Calculated properties

Zn4CuNiLa2 (space group Amm2) was studied in r²SCAN, where its nearest neighbours (Cu–Zn) equals 2.54 Å, its nearest neighbours (Ni–Zn) equals 2.55 Å, its nearest neighbours (La–Ni) equals 2.62 Å and its nearest neighbours (La–Cu) equals 2.78 Å.
CsIF4 (space group I4/mcm) was studied in r²SCAN, where its nearest neighbours (I–F) equals 2.04 Å and its nearest neighbours (Cs–F) equals 3.07 Å.
Within r2SCAN+rVV10, RbNbOBr4 (space group C2) is found to have a nearest neighbours (Nb–O) of 1.76 Å, a nearest neighbours (Nb–Br) of 2.55 Å and a nearest neighbours (Rb–Br) of 3.40 Å.
Within r²SCAN, LiSi2O6As (space group C2/c) is found to have a nearest neighbours (Si–O) of 1.61 Å, a nearest neighbours (As–O) of 1.82 Å and a nearest neighbours (Li–O) of 1.98 Å.